Simulation summary

[r2SCANh, of the electrons alone, at long wavelengths] KInO2 (R-3m): optical birefringence = 0.155, index of refraction = 1.860